Simulation summary

BLYP predicts that ordered Ba₀.₈Ca₀.₂O [I4/m, tetragonal] has a harmonic mean of the directional hole effective masses of 0.982 mₑ.

TPSS gives ScSF [Pmmn, orthorhombic] a theoretical minimum direct band gap of 2.344 eV.

r2SCAN gives Ti₄IrAl₅ [P4/mmm, tetragonal] a density ρ of 5.493 g/cm^3, a mean NN distance of 2.760 Å, a lattice constant a of 2.856 Å, a unit cell dimension c of 19.23 Å and a mean distance between the iridium site and the 12 closest atoms of 2.662 Å.

HSE06 predicts that monoclinic aluminum niobate (shear strain of +3% between the [100] and [010] directions) has a theoretical E_gap of 5.2 eV.

PBEsol gives Co₆InGa₃Al₂ [Cm, monoclinic] a formation energy from the elements of -0.3 eV/atom.

r2SCAN gives TaNb₂Ni₂Al₇ [Cm, monoclinic] (+3% axial strain in the [010] direction) a lattice constant a of 13.48 Å, a unit cell dimension b of 5.555 Å, a unit cell dimension c of 4.890 Å, a density ρ of 6.115 g/cm^3, a mean NN distance of 2.643 Å and a shortest Al–X distance (X in the first shell) of 2.591 Å.

MACE-MPA-0 (machine-learned potential) predicts that Sr₂In₃GaO₈ [R-3m, rhombohedral] has a cell volume per atom of 15 Å3/atom.

rev-vdW-DF2 predicts that AuS₂I [C222₁, orthorhombic] has a theoretical minimum direct band gap of 0.669 eV.

r2SCAN gives ordered In₀.₇₅Al₀.₂₅P [R-3m, rhombohedral] (-1.5% axial strain in the [0001] direction) a lattice constant a of 3.827 Å, a unit cell dimension c of 36.83 Å, a density ρ of 5.282 g/cm^3, a mean NN distance of 2.661 Å, a shortest P–X distance (X in the first shell) of 2.568 Å and a maximum distance from P to its first-shell neighbors of 2.764 Å.

r2SCAN predicts that Mn₈N [Fm-3m, cubic] (remark: doubtful) has a cell volume per atom of 13 Å3/atom.

PET-MAD-S 1.6 (machine-learned potential) predicts that Cu₃Ni₃Sn₂ [Pm, monoclinic] (-1.2% (010) biaxial strain) has a cell volume per atom of 13 Å3/atom.

MS-PBEl gives Ge₆Si₅C₃ [Cm, monoclinic] a near-Fermi-level density of states (DOS, window half-width ≈ 0.4 eV) of 0.051 states/eV per atom.

N12 gives AuSbAs [P2₁3, cubic] a reflectance (589 nm) of 64.98 %, a n(589 nm) of 3.334, a 589 nm extinction coefficient of 4.393, a n(193 nm) of 1.083 and a 193 nm extinction coefficient of 2.028.

r²SCAN+rVV10 predicts that Si₂H₄O₂SSe [Pc, monoclinic] has a formation energy from the elements of -0.5 eV/atom.

LDA gives K₂MgBr₂Cl₂ [I4/mmm, tetragonal] a harmonic mean of the directional hole effective masses of 1.508 mₑ.

r2SCAN predicts that SrPb₅Te₆ [C2/m, monoclinic] (-1.5% (001) biaxial strain) has an E_strained − E_unstrained of 2.977 meV atom⁻¹ and an avg. in-plane stress (+ = tension) of -0.896 GPa.